(100) FrNa₂AsS₄ surface (space group I-42m, No. 121), 10.8 Å thick film by HISS → calculated direct band gap 3.770 eV